Calculated properties

- Hf2SnGeO8 in Pmmm, neutral Ge-on-Sn antisite, 48-atom cell, from the pure elements: SevenNet-0 (machine-learned potential) formation energy 0.03 eV
- SnSi5 in Cmc21, neutral Si vacancy (site 3 of 5), 36-atom cell, Sn-rich: WC (remark: doubtful: it includes the strain energy of another functional's geometry) formation energy 2.89 eV
- CaSr2P4 in Cc, No. 9, neutral Ca self-interstitial (Ca_i), 28-atom supercell, referenced to the pure elements: HSE06 (remark: doubtful: it includes the strain energy of another functional's geometry) formation energy 1.53 eV
- Sn3Ge2Si3 in Pmm2, neutral Si-on-Sn antisite (site 2 of 3), 32-atom cell, from the pure elements: r²SCAN formation energy -0.04 eV
- ordered ZnSe0.5Te0.5 in P3m1, No. 156, neutral Te self-interstitial (Te_i), 36-atom supercell, referenced to the pure elements: PBEsol formation energy 2.22 eV
- PtZrSe2Te2 in P3m1, No. 156, neutral Zr on the Pt site (Zr_Pt) (next to 3 Se and 3 Te), 36-atom supercell, referenced to the pure elements: rev-vdW-DF2 (remark: doubtful: it includes the strain energy of another functional's geometry) formation energy -1.52 eV
- AgSeO3, neutral Se on the Ag site (Se_Ag) in a sheet, 20-atom supercell, referenced to the pure elements: TM (remark: doubtful: it includes the strain energy of another functional's geometry) formation energy -2.01 eV
- ordered GeSe0.4Te0.6 in Cm, No. 8, neutral Ge vacancy (V_Ge) (site 5 of 5), 30-atom supercell, referenced to the pure elements: WC (remark: doubtful: it includes the strain energy of another functional's geometry) formation energy 0.79 eV
- HgTl2SiSe4 in I-42m, No. 121, neutral Si on the Hg site (Si_Hg), 32-atom supercell, referenced to the pure elements: r²SCAN formation energy 0.89 eV
- NiHf2Si3 in Fmmm, No. 69, neutral Si on the Ni site (Si_Ni), 36-atom supercell, referenced to the pure elements: r²SCAN+rVV10 formation energy 3.36 eV
- RuTiK2O6 in Fm-3m, No. 225, neutral K vacancy (V_K), 40-atom supercell, referenced to the pure elements: PET-MAD-S 1.6 (machine-learned potential) formation energy 4.08 eV
- Al3InAs3Sb in R3m, No. 160, neutral As on the Sb site (As_Sb), 32-atom supercell, referenced to the pure elements: PBEsol formation energy -0.71 eV
- Pt4TiSe10 in P-3m1, No. 164, neutral Pt self-interstitial (Pt_i), 45-atom supercell, referenced to the pure elements: r²SCAN+D3(BJ) formation energy 0.82 eV
- AlMnScS4 in Imma, No. 74, neutral Sc vacancy (V_Sc), 28-atom supercell, referenced to the pure elements: r²SCAN+rVV10 formation energy 7.31 eV
- BaAu2O2 in I41/amd, neutral Au vacancy, 30-atom cell, from the pure elements: LDA (remark: doubtful: it includes the strain energy of another functional's geometry) formation energy 0.56 eV
- Sn5Ge11 in P-4m2, neutral Sn vacancy (site 2 of 3), 32-atom cell, Sn-rich: AM05 (remark: doubtful: it includes the strain energy of another functional's geometry) formation energy 2.32 eV
- GaIn2Te3 in P-3m1, No. 164, neutral In vacancy (V_In), 24-atom supercell, referenced to the pure elements: optB86b-vdW (remark: doubtful: it includes the strain energy of another functional's geometry) formation energy 0.58 eV
- TiMnO4 in Cccm, neutral Ti vacancy, 36-atom cell, from the pure elements: PBEsol formation energy 11.56 eV
- Cr2CaB6 in Immm, No. 71, neutral Ca on the Cr site (Ca_Cr), 27-atom supercell, referenced to the pure elements: HSE06 (remark: doubtful: it includes the strain energy of another functional's geometry) formation energy 4.62 eV
- InRbCs2I4 in P2/m, No. 10, neutral Cs on the Rb site (Cs_Rb), 32-atom supercell, referenced to the pure elements: HSE06 (remark: doubtful: it includes the strain energy of another functional's geometry) formation energy -0.04 eV
- In4PAs2Sb in P1, No. 1, neutral Cu interstitial (Cu_i), 32-atom supercell, referenced to the pure elements: mBEEF (remark: doubtful: it includes the strain energy of another functional's geometry) formation energy 1.49 eV
- AlNb4C2As in P-6m2, No. 187, neutral As vacancy (V_As), 32-atom supercell, referenced to the pure elements: vdW-DF3-opt1 (remark: doubtful: it includes the strain energy of another functional's geometry) formation energy 2.41 eV
- anticotunnite lithium sulfide, neutral Li vacancy (V_Li) (3-fold site), 48-atom host supercell, Li-rich regime: optPBE-vdW (remark: doubtful: it includes the strain energy of another functional's geometry) formation energy 3.01 eV
- NiCdCs2F6 in Fm-3m, No. 225, neutral Cs vacancy (V_Cs), 30-atom supercell, referenced to the pure elements: HSE06 (remark: not the ground state; doubtful: it includes the strain energy of another functional's geometry) formation energy 6.18 eV
- CdHg6ZnS8 in P-42m, neutral Hg vacancy (site 1 of 3), 32-atom cell, from the pure elements: LDA (remark: doubtful: it includes the strain energy of another functional's geometry) formation energy 2.86 eV
- NiCoFe2 in Cm, No. 8, neutral Ni vacancy (V_Ni), 36-atom supercell, referenced to the pure elements: PET-OMat-S (machine-learned potential) formation energy 1.85 eV
- GaIn5P2As4 in P3m1, No. 156, neutral In on the P site (In_P) (next to 4 In), 36-atom supercell, referenced to the pure elements: PET-OMat-S (machine-learned potential) formation energy 2.08 eV
- Ag7Au4 in P-6m2, No. 187, neutral Au vacancy (V_Au) (11-fold site), 33-atom host supercell, Au-rich regime: r²SCAN (remark: doubtful) formation energy 0.63 eV
- PdRhLa2Ge4 in Pm, No. 6, neutral Ge vacancy (V_Ge) (site 2 of 4), 32-atom supercell, referenced to the pure elements: HSE06 (remark: doubtful: it includes the strain energy of another functional's geometry) formation energy 1.98 eV
- Pt2CaB2C in I4/mmm, No. 139, neutral Pt on the B site (Pt_B), 30-atom supercell, referenced to the pure elements: PET-OMat-S (machine-learned potential) formation energy 3.04 eV
- Sn4Ca3SrO12 in Pm, No. 6, neutral O vacancy (V_O) (site 3 of 8), 40-atom supercell, referenced to the pure elements: r²SCAN formation energy 4.79 eV
- InCu6Ag in P-6m2, No. 187, neutral H interstitial (H_i), 24-atom supercell, referenced to the pure elements: HSE06 (remark: doubtful: it includes the strain energy of another functional's geometry) formation energy 0.38 eV